DFT results

1. Nb2WAlC2 (P3m1), neutral Nb vacancy (site 4 of 4), 48-atom cell: DFT (r2SCAN) mean density of states in a window of roughly ±0.4 eV centred on EF 0.374 states/eV per atom
2. monoclinic CrAgTeF2 (#10), chlorine-for-fluorine substitution, 1 of 12 replaced: DFT (r2SCAN) mean density of states in a window of roughly ±0.4 eV centred on EF 0.202 states/eV per atom, spin polarization around the Fermi energy 49.27 %, net μ_spin per cell 20.39 Bohr magnetons, maximum site-projected spin moment 2.958 Bohr magnetons
3. Ru2PtNiAl4 (P4mm), Pd substituting for Ru (14-fold site), 1 in 8: DFT (PBEsol) (remark: doubtful) mean density of states in a window of roughly ±0.4 eV centred on EF 0.383 states/eV per atom
4. Heusler GaCo2Fe, silicon-for-gallium substitution, 1 of 8 replaced: DFT (r2SCAN) mean density of states in a window of roughly ±0.4 eV centred on EF 0.379 states/eV per atom, spin polarization around the Fermi energy -3.82 %, net μ_spin per cell 41.48 Bohr magnetons, maximum site-projected spin moment 2.986 Bohr magnetons
5. Hf5CrN6 (P2/m): DFT (PBEsol) mean density of states in a window of roughly ±0.4 eV centred on EF 0.347 states/eV per atom, spin polarization around the Fermi energy -4.92 %, maximum site-projected spin moment 1.767 Bohr magnetons
6. Ti2Si2MoC5 (R3m): DFT (PBEsol) mean density of states in a window of roughly ±0.4 eV centred on EF 0.348 states/eV per atom
7. tetragonal AlGa4Ir (#140), lithium-for-gallium substitution, 1 of 16 replaced: r2SCAN+D3(BJ)-ATM mean density of states in a window of roughly ±0.4 eV centred on EF 0.332 states/eV per atom
8. trigonal TaGe2 (#151), neutral missing germanium atom, supercell size: 27 atoms: DFT (r2SCAN) mean density of states in a window of roughly ±0.4 eV centred on EF 0.313 states/eV per atom